Calculated properties

| Crystal | Symmetry | Case | Functional | Remark | Result |
|---|---|---|---|---|---|
| hexagonal La2O3 | P-3m1 | Ge on La's site next to Si on La's site, charge 0, C1 but nearly Cs symmetry, local vibrational mode: the highest of 4 found about its light atoms, mainly a stretch of O-Si | r²SCAN | - | fractional contribution of the defect's silicon atom to the kinetic energy of the mode 0.47; fraction of the mode's kinetic energy on one O atom 1.64 Å from the defect Si atom 0.42; fraction of the mode's kinetic energy on one O atom 1.66 Å from the defect Si atom 0.05; fraction of the mode's kinetic energy on one O atom 1.67 Å from the defect Si atom 0.02; angle of the mode eigenvector to the crystallographic c axis at the defect's silicon atom 59 degrees |
| H_i in a-Ga-Zn-O (Ga:Zn = 2:1) | - | average over 3 sites with 2 Ga around the site | HSE06 | a learned potential made the glass; not checked against measurements | minimum barrier for a single hop converting M–H to hydroxyl, q = -1 1.12 eV |
| water-phase oxidation of Ge-H in the germanium model cluster Ge(GeH$_{3}$)$_{3}$-H by H$_{2}$O$_{2}$ with NH$_{3}$ | - | microsolvated by 3 additional waters, 1 M etchant with its components preassociated, oxidation in a single step | LC-ωPBE-D3(BJ)/SMD//B3LYP-D4 | this method missed its lab check | ΔG(separated reactants → reactant complex) at 25 °C 20.9 kJ mol⁻¹; Gibbs free energy of activation from the separated reactants, Ge–O and H–O forming, Ge–H and O–O breaking, H transferred, T = 25 °C 165.1 kJ mol⁻¹; G$_{rel}$ of the product complex (25 °C, reference: infinitely separated reactants) -332.2 kJ mol⁻¹ |
| clean Cu(111) | - | surface Cu atom (bonded to 9 Cu, and to Al of the adsorbate; level with the adsorbate-free surface's top heavy atom; one of 2 alike) beside the adsorbed product of the step AlCl3 → AlCl2* + Cl*, areal coverage of 1.14 per square nanometer | r2SCAN on r2SCAN+rVV10 geometries | the product may have lower forms | ground-state q$_{Bader}$(Cu) -0.37 e; final-state Bader charge of Cu, including the core-hole charge 0.15 e |